According to DFT-r2SCAN, Zr<sub>4</sub>PtCu (Cmmm, orthorhombic) has a permittivity at 633 nm (ε1) of -5.3 and a permittivity at 633 nm (ε2) of 29.
At the DFT-r2SCAN level, Y<sub>2</sub>CoCuGe<sub>4</sub> (Amm2, orthorhombic) shows a permittivity at 633 nm (ε1) of 2.1 and a permittivity at 633 nm (ε2) of 19.
At the DFT-r2SCAN level, Y2ScAu (Imm2) shows a permittivity at 633 nm (ε1) of -1.8 and a permittivity at 633 nm (ε2) of 12.
At the DFT-r2SCAN level, Ni<sub>4</sub>CoFeS<sub>8</sub> (F-43m, cubic) shows a permittivity at 633 nm (ε1) of 4.8 and a permittivity at 633 nm (ε2) of 18.
At the DFT-r2SCAN level, LiSmSn<sub>2</sub> (Cmcm, orthorhombic) shows a permittivity at 633 nm (ε1) of 1.2 and a permittivity at 633 nm (ε2) of 20.
At the DFT-r2SCAN level, SrMg4Ag (Pmma) shows a permittivity at 633 nm (ε1) of -16 and a permittivity at 633 nm (ε2) of 18.
According to DFT-r2SCAN, CoNi (Pmmn, orthorhombic) has a permittivity at 633 nm (ε1) of -13 and a permittivity at 633 nm (ε2) of 32.
At the DFT-r2SCAN level, Y2NiPt (Pmn21) shows a permittivity at 633 nm (ε1) of -2.0 and a permittivity at 633 nm (ε2) of 20.
At the DFT-r2SCAN level, Y<sub>6</sub>Mg<sub>5</sub>Zn (Cmmm, orthorhombic) shows a permittivity at 633 nm (ε1) of -2.5 and a permittivity at 633 nm (ε2) of 18.
At the DFT-r2SCAN level, ZrTaMoIr (F-43m, cubic) shows a permittivity at 633 nm (ε1) of 10 and a permittivity at 633 nm (ε2) of 29.
According to DFT-r2SCAN, YSc<sub>5</sub>Ga<sub>6</sub> (Immm, orthorhombic) has a permittivity at 633 nm (ε1) of -0.58 and a permittivity at 633 nm (ε2) of 27.
At the DFT-r2SCAN level, CaNi<sub>4</sub>P<sub>3</sub> (P4/mmm, tetragonal) shows a permittivity at 633 nm (ε1) of 0.61 and a permittivity at 633 nm (ε2) of 9.3.
At the DFT-r2SCAN level, ZrAl (Pbcm, orthorhombic) shows a permittivity at 633 nm (ε1) of -0.02 and a permittivity at 633 nm (ε2) of 21.
According to DFT-r2SCAN, ZrTaV2Ge2 (P4mm) has a permittivity at 633 nm (ε1) of 2.8 and a permittivity at 633 nm (ε2) of 24.
According to DFT-r2SCAN, Sc<sub>2</sub>NiPt<sub>2</sub>Cu (Ibam, orthorhombic) has a permittivity at 633 nm (ε1) of 1.8 and a permittivity at 633 nm (ε2) of 27.
At the DFT-r2SCAN level, BaPt<sub>4</sub>Ga<sub>6</sub> (P-6m2, hexagonal) shows a permittivity at 633 nm (ε1) of -11 and a permittivity at 633 nm (ε2) of 16.